Simulation summary

HfZrO4 in Pc, defect pair of C on the O site and Sc on the Hf site, an ordered alloy, in its lowest form at each charge / DFT (r2SCAN) (remark: the pair may not be bound; its two charges lie on unlike sites or axes; not checked against measurements) / transition level ε(-/3-) measured from the VBM 2.62 eV / pressure coefficient of the (-1/-3) charge transition level with respect to the valence band edge 12 meV/GPa / rate of change with pressure of EC − ET for the (-1/-3) level 1 meV/GPa
ferroelectric Pca2_1 ZrO2(001) film sandwiched between Ti-terminated TiN(111) electrodes under short-circuit conditions, 8 cation planes thick, rock-salt TiN strained to fit the film, abrupt single-domain model, polarization counted from cubic fluorite, polarized from bottom to top, with one O moved from the film's outermost layer into the electrode at the top interface, one per 80 Å², neutral cell, planes counted from the interface that the polarization points away from / r²SCAN+rVV10 (remark: not checked against measurements; an electrode reconstructed; the defect may be spread over several sites) / band shift due to the defect at cation plane 7, relative to EF 0.29 eV / band shift due to the defect at cation plane 8, relative to EF 0.19 eV
La2O3(0001) (hexagonal, hydroxylated, 10.0 OH/nm²), band of the O-H stretch of hydrogen-bonded OH bonded to Hf and two La (one mode per cell) at the reacting site after the step O-HfCl3* + H2O → O-HfCl2(OH)* + HCl (earlier: HfCl4 binds at O-H and loses Cl as HCl), 1.2 nm² cell / r²SCAN+rVV10 (remark: such values missed their lab check in r2SCAN+rVV10; one of several forms of this termination; the product may have lower forms; rough for a hydrogen-bonded group) / anharmonic vibrational frequency in the Morse approximation 3358 1/cm
B4 ZnO, defect pair of Ga on the Zn site and a vacancy on the Zn sublattice, net spin 1 μB at charge 0 and 0 μB at charge -1 / hybrid DFT (HSE06) (remark: such barriers missed their lab check, and real ones can be far lower) / ΔEb for electron capture, q = 0 (classical, from potential energy curves along the configuration coordinate) 0.17 eV / Marcus activation energy for electron capture by the defect in charge state 0 0.38 eV / hole capture barrier from Marcus theory (initial charge state -1) 0.00 eV
clean nickel (111) surface, ordered monolayer of the thiol C12H10S (R-SH → RS* + ½ H2, R = biphenyl-4-yl), 4.81 molecules per nm², 2 per cell / r²SCAN+rVV10 on rev-vdW-DF2 geometries (remark: not checked against measurements) / energy of reaction per attached molecule starting from the unfunctionalised substrate and the gas (negative if downhill) -2.53 eV / work function Φ of the uncoated substrate 5.00 eV
gas-phase formation of Nb(SiCl3)Cl4 and SiCl4 from NbCl5 and Si2Cl6 by silylation / ωB97M-V//ωB97X-D3(BJ) (remark: not checked against measurements) / enthalpy of reaction at 298 K -5.5 kJ mol⁻¹ / molar Gibbs energy change on reaction at 100 °C and a pressure of 1 bar -4.7 kJ mol⁻¹ / molar Gibbs energy change on reaction at 200 °C and a pressure of 1 bar -5.0 kJ mol⁻¹ / molar Gibbs energy change on reaction at 300 °C and a pressure of 1 bar -5.3 kJ mol⁻¹ / molar Gibbs energy change on reaction at 400 °C and a pressure of 1 bar -5.8 kJ mol⁻¹
Si in Fd-3m, cleavage through a sheet of interstitial Fe in the (111) plane, 1.95 Fe per nm² or 1 per 4 primitive cells of the plane, neutral cell, cut between atomic planes 2.36 Å apart / DFT (r2SCAN) (remark: on a k-mesh that may miss the band edges) / calculated bandgap at a rigid opening displacement of 2.2 Å 0.44 eV
pristine InP(110) surface, etch step CH3F(g) → CH3 (on 1 P) + F (on 1 In) (CH3F breaking its C-F bond), 1.47 nm² cell / transition-state theory on RPBE//r²SCAN+rVV10 (remark: not checked against measurements) / common logarithm of the reaction frequency per free site in s⁻¹ at 25 °C, gas supplied at 1 Torr -12.8 / common logarithm of the reaction frequency per free site in s⁻¹ at 250 °C, gas supplied at 1 Torr -6.5 / common logarithm of the reaction frequency per free site in s⁻¹ at 600 °C, gas supplied at 1 Torr -2.9